According to PET-OMAD-S (machine-learned potential), orthorhombic ordered Ga0.5Al0.5Sb0.25As0.75 [Fmm2] has an enthalpy of formation of -0.29 eV atom⁻¹.
At the rev-vdW-DF2 level, HfPtS4 [P2/m] (remark: doubtful: it includes the strain energy of another functional's geometry) shows an enthalpy of formation of -1.11 eV atom⁻¹.
At the PBE+D3(BJ) level, monoclinic Mo2S6W [Cm] shows an enthalpy of formation of -0.99 eV atom⁻¹.
At the LDA level, an ultrathin sheet of rhombohedral ordered In0.5Ga0.5S [R3m] (1-layer slab) (remark: doubtful: it includes the strain energy of another functional's geometry) shows an enthalpy of formation of -0.63 eV atom⁻¹.
At the SevenNet-l3i5 (machine-learned potential) level, rhombohedral lutetium oxyfluoride [R-3m] shows an enthalpy of formation of -3.95 eV atom⁻¹.
At the LAK level, rhombohedral ordered AgAl0.75Ga0.25O2 [R-3m] (remark: doubtful: it includes the strain energy of another functional's geometry) shows an enthalpy of formation of -2.05 eV atom⁻¹.
According to PET-OMat-S (machine-learned potential), CaY2Te4 [P2/m] has an enthalpy of formation of -1.50 eV atom⁻¹.
At the MS2 level, a sheet of 2H-TaS2 [P63/mmc] (1 layer) (remark: doubtful: it includes the strain energy of another functional's geometry) shows an enthalpy of formation of -1.10 eV atom⁻¹.
According to PBEsol, monoclinic Mg2S3Te3Zn4 [Cm] has an enthalpy of formation of -0.71 eV atom⁻¹.
According to r²SCAN+D3(BJ), trigonal Mg6SeTe5 [P31m] has an enthalpy of formation of -1.10 eV atom⁻¹.
At the PET-OMat-S+D3(BJ) (machine-learned potential) level, an ultrathin sheet of orthorhombic ordered SnS1.5Se0.5 [Pmn21] (1-layer slab) shows an enthalpy of formation of -0.42 eV atom⁻¹.
At the PBE level, trigonal magnesium germanium nitride [P3m1] (remark: doubtful: it includes the strain energy of another functional's geometry) shows an enthalpy of formation of -0.36 eV atom⁻¹.
According to SevenNet-l3i5 (machine-learned potential), monoclinic rubidium tantalate has an enthalpy of formation of -2.63 eV atom⁻¹.
According to WC, LiCo3Fe3Si2Ge2 [R3m] (remark: doubtful: it includes the strain energy of another functional's geometry) has an enthalpy of formation of -0.31 eV atom⁻¹.
At the PET-OMat-S+D3(BJ) (machine-learned potential) level, BaCa2NSb [P4/mmm] shows an enthalpy of formation of -1.00 eV atom⁻¹.
According to PET-MAD-S 1.6+D3(BJ) (machine-learned potential), TiSn2S6 [C2/m] has an enthalpy of formation of -0.90 eV atom⁻¹.